Calculated properties

| crystal | symmetry | system | theory | remark | result |
|---|---|---|---|---|---|
| Ir₂CuO₆ | #136 | sulfur substituting for oxygen (S_O) (site 1 of 2), on 1 of 24 sublattice sites | r2SCAN meta-GGA | - | density of states N(E) averaged over approximately EF ± 0.4 eV 0.646 states/eV per atom |
| Ti₃V₂C₅ | #12 | (010)-oriented surface, 6.3-Å-thick slab | HSE06 hybrid DFT | - | work function φ 4.0 eV |
| WMo₂Se₄Te₂ | #8 | - | r2SCAN meta-GGA | doubtful | electron band mass 0.61 m_e |
| PtSnNb2S8 | - | neutral S vacancy (site 1 of 8) in a sheet, 36-atom cell, from the pure elements | mBEEF | doubtful: it includes the strain energy of another functional's geometry | formation enthalpy 1.1 eV |
| Cd₃ZnS₃Se | #8 | (010)-oriented surface, 10.2-Å-thick slab | optB88-vdW | doubtful: it includes the strain energy of another functional's geometry | γ_surf 0.5 J/m2 |
| Co13Ni3 | Amm2 | - | r2SCAN meta-GGA | - | density of states N(E) averaged over approximately EF ± 0.4 eV 0.787 states/eV per atom; spin polarization near EF -66.97 %; highest spin moment of any atom 1.903 Bohr magnetons |
| Ga6P5As | P31m | - | PET-MAD-S 1.6+D3(BJ) (machine-learned potential) | - | lowest ω_opt(Γ) (< 0 if imaginary) 77.07 cm⁻¹ |
| Ca₄Mg₂Co₃Rh | #5 | - | GGA-PBEsol | - | total magnetic moment per atom 0.3 μB/atom |
| GeBiGaTe₄ | #12 | freestanding sheet, 2-layer slab | HSE06 hybrid DFT | - | electron affinity χ 4.5 eV |
| Zr₂InN | #194 | phosphorus substituting for nitrogen (P_N), on 1 of 8 sublattice sites | r2SCAN meta-GGA | - | ΔE_sub 1.8 eV |
| V₃N₂ | #167 | - | OFR2 | - | density of states N(E) averaged over approximately EF ± 0.2 eV 0.710 states/eV per atom |
| Ge₄SeTe₂S | #8 | - | GW (G0W0 from HSE06) | doubtful | calculated energy band gap 0.3 eV |
| rock-salt cadmium monoxide | - | (001)-oriented surface, 16.5-Å-thick slab | r2SCAN meta-GGA | - | absorbed-to-incident intensity ratio I_abs/I0 at 589 nm (free-standing film) 5.595 %; absorbed-to-incident intensity ratio I_abs/I0 at 193 nm (free-standing film) 21.74 % |
| NaIrS₂ | #164 | neutral sodium-site vacancy (V_Na), 36-atom cell, chemical potentials of the pure elements | DFT-LDA | doubtful: it includes the strain energy of another functional's geometry | formation enthalpy 2.0 eV |
| YBi2Cu3O6 | C2/m | - | GGA-PBEsol | doubtful: the cell and its end members may not have kept one structure | mixing energy relative to YCuO₂ and BiCuO₂ in the R3̄m structure -10.42 meV atom⁻¹ |
| Ru2Co3Ni | P3m1 | (11-20) surface, 6.5 Å film | HSE06 hybrid DFT | doubtful: the cells may be in different spin or electronic states, so their differences needn't come from the stated change | density of states N(E) averaged over approximately EF ± 0.2 eV 0.348 states/eV per atom; spin polarization near EF 14.16 % |
| Nb2Si | I4/mcm | (100) surface, 9.2 Å film | MVS | - | work function φ 3.4 eV |
| Nb₃B₄ | #12 | vanadium substituting for niobium (7-fold site), on 1 of 15 sublattice sites | r2SCAN+SOC | doubtful: it includes the strain energy of another functional's geometry | ΔE_sub 0.2 eV |
| UAg₂Tl₂Se₄ | #12 | (010)-oriented surface, 6.3-Å-thick slab | BEEF-vdW | - | total magnetic moment per atom 0.1 μB/atom |
| V₁₁Ru | #12 | hafnium substituting for vanadium (Hf_V) (site 3 of 5), on 1 of 22 sublattice sites | GGA-PBEsol | - | density of states N(E) averaged over approximately EF ± 0.4 eV 1.320 states/eV per atom |
| Zr8Sn | - | (110) film, about 14 Å thick ({100} on the underlying cubic axes), with Hf for the outermost Zr | HSEsol | - | work function φ 3.9 eV |
| WPt | Amm2 | Ir substituting for Pt (next to 4 Pt and 8 W), 1 in 18 | HSE06 hybrid DFT | - | ΔE_sub 0.1 eV |
| PbBiSbO6 | P312 | - | SCAN | - | mh* (harmonic average over directions) 0.667 m_e; mixing energy relative to PbSb₂O₆ and PbBi₂O₆ in the P3̄1m structure 6.544 meV atom⁻¹ |
| WMo₃P₆As₂ | #8 | tellurium substituting for phosphorus (Te_P) (site 2 of 6), on 1 of 18 sublattice sites | optB88-vdW | - | density of states N(E) averaged over approximately EF ± 0.4 eV 0.212 states/eV per atom |